Simulation summary

## SrIrO3(001)/wz-AlN(0001)/SrIrO3(001) heterostructure in short circuit with IrO2 electrode termination at both interfaces, 8 cation planes thick, cubic perovskite SrIrO3 strained to fit the film, single domain, planes counted from the interface that the polarization points away from
r2SCAN+rVV10 results
remark: not checked against measurements; an electrode reconstructed; an interface reacted
out-of-plane polar off-centering of cations relative to anions in cation plane 7: 0.58 Å
out-of-plane polar off-centering of cations relative to anions in cation plane 8: 0.25 Å

## a shorted capacitor of tetragonal (P4mm) PbZr0.5Ti0.5O3 (001) between RuO2-ended SrRuO3(001) electrodes, 17 cation planes thick, ending in PbO, ordered alloy, cubic perovskite SrRuO3 strained to fit the film, abrupt single-domain model, planes counted from the interface that the polarization points away from
r2SCAN+rVV10 results
remark: not checked against measurements
out-of-plane polar off-centering of cations relative to anions in cation plane 7: 0.43 Å
out-of-plane polar off-centering of cations relative to anions in cation plane 8: 0.32 Å
out-of-plane polar off-centering of cations relative to anions in cation plane 9: 0.42 Å
out-of-plane polar off-centering of cations relative to anions in cation plane 10: 0.32 Å
out-of-plane polar off-centering of cations relative to anions in cation plane 11: 0.42 Å
out-of-plane polar off-centering of cations relative to anions in cation plane 12: 0.32 Å

## wurtzite AlN(0001) thin-film capacitor with its top and bottom Al(111) electrodes shorted together, 8 cation planes thick, fcc Al strained to fit the film, abrupt single-domain model, polarized from bottom to top, with one N moved from the film's outermost layer into the electrode at the bottom interface, one per 58 Å², neutral cell, planes counted from the interface that the polarization points away from
r2SCAN+rVV10 results
remark: not checked against measurements; an electrode reconstructed
out-of-plane polar off-centering of cations relative to anions in cation plane 7: 0.59 Å
out-of-plane polar off-centering of cations relative to anions in cation plane 8: 0.62 Å

## wurtzite Al0.67Sc0.33N(0001) thin-film capacitor with its top and bottom Al(111) electrodes shorted together, 16 cation planes thick, ordered alloy with zigzag chains of the rarer cation, fcc Al strained to fit the film, abrupt single-domain model, planes counted from the interface that the polarization points away from
r2SCAN+rVV10 results
remark: not checked against measurements; an electrode reconstructed
out-of-plane polar off-centering of cations relative to anions in cation plane 7: 0.51 Å
out-of-plane polar off-centering of cations relative to anions in cation plane 8: 0.51 Å
out-of-plane polar off-centering of cations relative to anions in cation plane 9: 0.51 Å
out-of-plane polar off-centering of cations relative to anions in cation plane 10: 0.51 Å
out-of-plane polar off-centering of cations relative to anions in cation plane 11: 0.51 Å
out-of-plane polar off-centering of cations relative to anions in cation plane 12: 0.51 Å

## a shorted capacitor of tetragonal (P4mm) BaTiO3 (001) between SrO-ended SrRuO3(001) electrodes, 17 cation planes thick, ending in TiO2, cubic perovskite SrRuO3 strained to fit the film, abrupt single-domain model, with Al in place of all the outermost cations at its top interface, polarized toward the top interface, planes counted from the interface that the polarization points away from
r2SCAN+rVV10 results
remark: not checked against measurements
out-of-plane polar off-centering of cations relative to anions in cation plane 7: 0.14 Å
out-of-plane polar off-centering of cations relative to anions in cation plane 8: 0.12 Å
out-of-plane polar off-centering of cations relative to anions in cation plane 9: 0.14 Å
out-of-plane polar off-centering of cations relative to anions in cation plane 10: 0.12 Å
out-of-plane polar off-centering of cations relative to anions in cation plane 11: 0.14 Å
out-of-plane polar off-centering of cations relative to anions in cation plane 12: 0.12 Å

## a shorted capacitor of tetragonal (P4mm) PbTiO3 (001) between RuO2-ended SrRuO3(001) electrodes, 25 cation planes thick, ending in PbO, cubic perovskite SrRuO3 strained to fit the film, abrupt single-domain model, planes counted from the interface that the polarization points away from
r2SCAN+rVV10 results
remark: not checked against measurements
out-of-plane polar off-centering of cations relative to anions in cation plane 7: 0.37 Å
out-of-plane polar off-centering of cations relative to anions in cation plane 8: 0.28 Å
out-of-plane polar off-centering of cations relative to anions in cation plane 9: 0.37 Å
out-of-plane polar off-centering of cations relative to anions in cation plane 10: 0.28 Å
out-of-plane polar off-centering of cations relative to anions in cation plane 11: 0.37 Å
out-of-plane polar off-centering of cations relative to anions in cation plane 12: 0.28 Å

## shorted MIM structure with TiN(001) plates and a (001)-oriented P4mm BaTiO3 insulator, 17 cation planes thick, ending in TiO2, rock-salt TiN strained to fit the film, abrupt single-domain model, planes counted from the interface that the polarization points away from
r2SCAN+rVV10 results
remark: not checked against measurements; the electrode is strained by up to 6.1%
out-of-plane polar off-centering of cations relative to anions in cation plane 7: 0.12 Å
out-of-plane polar off-centering of cations relative to anions in cation plane 8: 0.10 Å
out-of-plane polar off-centering of cations relative to anions in cation plane 9: 0.12 Å
out-of-plane polar off-centering of cations relative to anions in cation plane 10: 0.09 Å
out-of-plane polar off-centering of cations relative to anions in cation plane 11: 0.11 Å
out-of-plane polar off-centering of cations relative to anions in cation plane 12: 0.08 Å

## a shorted capacitor of wurtzite GaN (0001) between Au(111) electrodes, 8 cation planes thick, fcc Au strained to fit the film, abrupt single-domain model, planes counted from the interface that the polarization points away from
r2SCAN+rVV10 results
remark: not checked against measurements
out-of-plane polar off-centering of cations relative to anions in cation plane 7: 0.62 Å
out-of-plane polar off-centering of cations relative to anions in cation plane 8: 0.67 Å

## short-circuited ZrN(111)/wz-Al0.67Sc0.33N(0001)/ZrN(111) heterostructure with each electrode terminated by its Zr plane, 8 cation planes thick, ordered alloy with zigzag chains of the rarer cation, rock-salt ZrN strained to fit the film, abrupt single-domain model, planes counted from the interface that the polarization points away from
r2SCAN+rVV10 results
remark: not checked against measurements
out-of-plane polar off-centering of cations relative to anions in cation plane 7: 0.48 Å
out-of-plane polar off-centering of cations relative to anions in cation plane 8: 0.45 Å

## short-circuited TaN(111)/wz-Al0.67Sc0.33N(0001)/TaN(111) heterostructure with each electrode terminated by its Ta plane, 8 cation planes thick, ordered alloy with zigzag chains of the rarer cation, rock-salt TaN strained to fit the film, abrupt single-domain model, planes counted from the interface that the polarization points away from
r2SCAN+rVV10 results
remark: not checked against measurements; the electrode is strained by up to 5.4%
out-of-plane polar off-centering of cations relative to anions in cation plane 7: 0.47 Å
out-of-plane polar off-centering of cations relative to anions in cation plane 8: 0.44 Å

## BaTiO3(001) thin-film capacitor (polar tetragonal P4mm phase) with Ni-terminated NiAl(001) electrodes at zero bias (short circuit), 17 cation planes thick, ending in BaO, CsCl-type NiAl strained to fit the film, abrupt single-domain model, planes counted from the interface that the polarization points away from
r2SCAN+rVV10 results
remark: not checked against measurements
out-of-plane polar off-centering of cations relative to anions in cation plane 7: 0.11 Å
out-of-plane polar off-centering of cations relative to anions in cation plane 8: 0.13 Å
out-of-plane polar off-centering of cations relative to anions in cation plane 9: 0.11 Å
out-of-plane polar off-centering of cations relative to anions in cation plane 10: 0.13 Å
out-of-plane polar off-centering of cations relative to anions in cation plane 11: 0.11 Å
out-of-plane polar off-centering of cations relative to anions in cation plane 12: 0.13 Å

## short-circuited V/BaTiO3/V heterostructure (tetragonal P4mm film, all layers (001)-oriented), 16 cation planes thick, ending in TiO2 below and BaO above, bcc V strained to fit the film, abrupt single-domain model, polarized away from the top interface, reached by spontaneous reversal from the opposite polarity, planes counted from the interface that the polarization points away from
r2SCAN+rVV10 results
remark: not checked against measurements; the electrode is strained by up to 5.9%
out-of-plane polar off-centering of cations relative to anions in cation plane 7: 0.14 Å
out-of-plane polar off-centering of cations relative to anions in cation plane 8: 0.16 Å
out-of-plane polar off-centering of cations relative to anions in cation plane 9: 0.13 Å
out-of-plane polar off-centering of cations relative to anions in cation plane 10: 0.14 Å
out-of-plane polar off-centering of cations relative to anions in cation plane 11: 0.12 Å
out-of-plane polar off-centering of cations relative to anions in cation plane 12: 0.13 Å

## short-circuited Pt/PbTiO3/Pt heterostructure (tetragonal P4mm film, all layers (001)-oriented), 17 cation planes thick, ending in PbO, fcc Pt strained to fit the film, abrupt single-domain model, with Ca in place of all the outermost cations at its top interface, polarized toward the top interface, planes counted from the interface that the polarization points away from
r2SCAN+rVV10 results
remark: not checked against measurements
out-of-plane polar off-centering of cations relative to anions in cation plane 7: 0.25 Å
out-of-plane polar off-centering of cations relative to anions in cation plane 8: 0.21 Å
out-of-plane polar off-centering of cations relative to anions in cation plane 9: 0.25 Å
out-of-plane polar off-centering of cations relative to anions in cation plane 10: 0.21 Å
out-of-plane polar off-centering of cations relative to anions in cation plane 11: 0.25 Å
out-of-plane polar off-centering of cations relative to anions in cation plane 12: 0.21 Å

## wurtzite AlN(0001) slab between two TiN(110) contacts held at equal potential, 8 cation planes thick, rock-salt TiN strained to fit the film, abrupt single-domain model, planes counted from the interface that the polarization points away from
r2SCAN+rVV10 results
remark: not checked against measurements; the electrode is strained by up to 6.0%
out-of-plane polar off-centering of cations relative to anions in cation plane 7: 0.56 Å
out-of-plane polar off-centering of cations relative to anions in cation plane 8: 0.58 Å

## short-circuited Au/BaTiO3/Au heterostructure (tetragonal P4mm film, all layers (001)-oriented), 17 cation planes thick, ending in TiO2, fcc Au strained to fit the film, abrupt single-domain model, planes counted from the interface that the polarization points away from
r2SCAN+rVV10 results
remark: not checked against measurements
out-of-plane polar off-centering of cations relative to anions in cation plane 7: 0.10 Å
out-of-plane polar off-centering of cations relative to anions in cation plane 8: 0.08 Å
out-of-plane polar off-centering of cations relative to anions in cation plane 9: 0.09 Å
out-of-plane polar off-centering of cations relative to anions in cation plane 10: 0.07 Å
out-of-plane polar off-centering of cations relative to anions in cation plane 11: 0.07 Å
out-of-plane polar off-centering of cations relative to anions in cation plane 12: 0.04 Å

## a shorted capacitor of wurtzite Al0.75Sc0.25N (0001) between W(110) electrodes, 8 cation planes thick, ordered alloy with zigzag chains of the rarer cation, bcc W strained to fit the film, abrupt single-domain model, planes counted from the interface that the polarization points away from
r2SCAN+rVV10 results
remark: not checked against measurements; the electrode is strained by up to 6.7%
out-of-plane polar off-centering of cations relative to anions in cation plane 7: 0.57 Å
out-of-plane polar off-centering of cations relative to anions in cation plane 8: 0.61 Å

## short-circuited TiN(111)/wz-GaN(0001)/TiN(111) heterostructure with each electrode terminated by its N plane, 8 cation planes thick, rock-salt TiN strained to fit the film, abrupt single-domain model, planes counted from the interface that the polarization points away from
r2SCAN+rVV10 results
remark: not checked against measurements; the electrode is strained by up to 6.6%; an electrode reconstructed
out-of-plane polar off-centering of cations relative to anions in cation plane 7: 0.63 Å
out-of-plane polar off-centering of cations relative to anions in cation plane 8: 0.63 Å

## short-circuited Ag/PbZr0.5Ti0.5O3/Ag heterostructure (tetragonal P4mm film, all layers (001)-oriented), 17 cation planes thick, ending in (Zr,Ti)O2, ordered alloy, fcc Ag strained to fit the film, abrupt single-domain model, planes counted from the interface that the polarization points away from
r2SCAN+rVV10 results
remark: not checked against measurements
out-of-plane polar off-centering of cations relative to anions in cation plane 7: 0.30 Å
out-of-plane polar off-centering of cations relative to anions in cation plane 8: 0.40 Å
out-of-plane polar off-centering of cations relative to anions in cation plane 9: 0.30 Å
out-of-plane polar off-centering of cations relative to anions in cation plane 10: 0.40 Å
out-of-plane polar off-centering of cations relative to anions in cation plane 11: 0.30 Å
out-of-plane polar off-centering of cations relative to anions in cation plane 12: 0.40 Å

## a shorted capacitor of tetragonal (P4mm) KNbO3 (001) between Rh(001) electrodes, 17 cation planes thick, ending in KO, fcc Rh strained to fit the film, abrupt single-domain model, planes counted from the interface that the polarization points away from
r2SCAN+rVV10 results
remark: not checked against measurements
out-of-plane polar off-centering of cations relative to anions in cation plane 7: 0.08 Å
out-of-plane polar off-centering of cations relative to anions in cation plane 8: 0.13 Å
out-of-plane polar off-centering of cations relative to anions in cation plane 9: 0.08 Å
out-of-plane polar off-centering of cations relative to anions in cation plane 10: 0.13 Å
out-of-plane polar off-centering of cations relative to anions in cation plane 11: 0.08 Å
out-of-plane polar off-centering of cations relative to anions in cation plane 12: 0.13 Å

## wurtzite AlN(0001) slab between two CoSi2(110) contacts held at equal potential, 8 cation planes thick, fluorite-type CoSi2 strained to fit the film, abrupt single-domain model, planes counted from the interface that the polarization points away from
r2SCAN+rVV10 results
remark: not checked against measurements
out-of-plane polar off-centering of cations relative to anions in cation plane 7: 0.60 Å
out-of-plane polar off-centering of cations relative to anions in cation plane 8: 0.63 Å

## a shorted capacitor of wurtzite Al0.67Sc0.33N (0001) between Pt(111) electrodes, 8 cation planes thick, ordered alloy with zigzag chains of the rarer cation, at -2% biaxial strain, fcc Pt strained to fit the film, abrupt single-domain model, planes counted from the interface that the polarization points away from
r2SCAN+rVV10 results
remark: not checked against measurements
out-of-plane polar off-centering of cations relative to anions in cation plane 7: 0.58 Å
out-of-plane polar off-centering of cations relative to anions in cation plane 8: 0.63 Å

## shorted SrNbO3(001)/KNbO3(001)/SrNbO3(001) MFM stack (tetragonal P4mm ferroelectric, NbO2 electrode termination), 17 cation planes thick, ending in KO, cubic perovskite SrNbO3 strained to fit the film, abrupt single-domain model, polarity named as it started, planes counted from the interface that the polarization points away from
r2SCAN+rVV10 results
remark: not checked against measurements; the film lost most of its polarization as it relaxed
out-of-plane polar off-centering of cations relative to anions in cation plane 7: 0.07 Å
out-of-plane polar off-centering of cations relative to anions in cation plane 8: 0.08 Å
out-of-plane polar off-centering of cations relative to anions in cation plane 9: 0.03 Å
out-of-plane polar off-centering of cations relative to anions in cation plane 10: 0.00 Å
out-of-plane polar off-centering of cations relative to anions in cation plane 11: -0.03 Å
out-of-plane polar off-centering of cations relative to anions in cation plane 12: -0.08 Å

## a shorted capacitor of tetragonal (P4mm) PbTiO3 (001) between TiN(001) electrodes, 17 cation planes thick, ending in PbO, rock-salt TiN strained to fit the film, abrupt single-domain model, planes counted from the interface that the polarization points away from
r2SCAN+rVV10 results
remark: not checked against measurements; the electrode is strained by up to 8.1%
out-of-plane polar off-centering of cations relative to anions in cation plane 7: 0.48 Å
out-of-plane polar off-centering of cations relative to anions in cation plane 8: 0.34 Å
out-of-plane polar off-centering of cations relative to anions in cation plane 9: 0.48 Å
out-of-plane polar off-centering of cations relative to anions in cation plane 10: 0.34 Å
out-of-plane polar off-centering of cations relative to anions in cation plane 11: 0.47 Å
out-of-plane polar off-centering of cations relative to anions in cation plane 12: 0.34 Å

## SrMoO3(001)/wz-AlN(0001)/SrMoO3(001) heterostructure in short circuit with SrO electrode termination at both interfaces, 8 cation planes thick, cubic perovskite SrMoO3 strained to fit the film, single domain, planes counted from the interface that the polarization points away from
r2SCAN+rVV10 results
remark: not checked against measurements; an electrode reconstructed; an interface reacted
out-of-plane polar off-centering of cations relative to anions in cation plane 7: 0.53 Å
out-of-plane polar off-centering of cations relative to anions in cation plane 8: 0.48 Å